DFT results

compound	space group	case	method	on-site spring constant k$_{min}$ of carbon in the most compliant direction [eV/Å²]	C self-force constant in the principal direction of intermediate stiffness [eV/Å²]	on-site IFC of C (stiffest axis) [eV/Å²]
beta-Si3N4	P63/m	C on N's site, 2c (on the threefold axis) N site, charge +1, C relaxed off the site	DFT-PBEsol	14.7	27.9	27.9